First-principles data

r²SCAN predicts that Ca3MgAg (space group P21/m) has a theoretical electronic band gap of 0.00 eV. r²SCAN gives Al1 Ca3 (space group Cmcm, no. 63) a theoretical electronic band gap of 0.00 eV. r²SCAN+U gives Na1 O6 V3 (space group P$\bar{1}$, no. 2) a theoretical electronic band gap of 0.58 eV. HSE06 gives Eu1 Li1 Lu1 Se3 (space group C2/m, no. 12) a theoretical electronic band gap of 1.18 eV. HSE06 predicts that C$_{12}$H$_{16}$AgBF$_4$N$_4$O$_2$ (space group P$\bar{4}$, no. 81) has a theoretical electronic band gap of 6.60 eV. HSE06 predicts that Al1 Co1 O8 W2 (space group P$\bar{1}$, no. 2) has a theoretical electronic band gap of 0.98 eV. HSE06 predicts that Ba3 O12 Sn4 Sr1 (space group Pmmm, no. 47) has a theoretical electronic band gap of 2.65 eV. r²SCAN+rVV10 predicts that DySI (space group Pmmn) (remark: 4f levels left out) has a theoretical electronic band gap of 2.93 eV. HSE06 gives Ga1 Ni6 Sb1 (space group P4/mmm, no. 123) a theoretical electronic band gap of 0.00 eV. r²SCAN gives O2 Pt1 Rb2 (space group I4/mmm, no. 139) a theoretical electronic band gap of 1.52 eV. HSE06 gives SrCe2S4 (space group I-42d) a theoretical electronic band gap of 3.13 eV. HSE06 gives Bi2 C3 O9 (space group I2$_1$3, no. 199) a theoretical electronic band gap of 5.17 eV. r²SCAN predicts that C2 K1 N3 (space group P2$_1$/c, no. 14) has a theoretical electronic band gap of 4.18 eV. HSE06 gives Ba6Sc2W3O18 (space group R-3m) a theoretical electronic band gap of 4.11 eV. HSE06 gives Al1 O3 Sb1 (space group P2$_1$2$_1$2$_1$, no. 19) a theoretical electronic band gap of 5.19 eV. HSE06 predicts that Na3NpO4(OH)2·6H2O (space group C2/c) has a theoretical electronic band gap of 3.69 eV.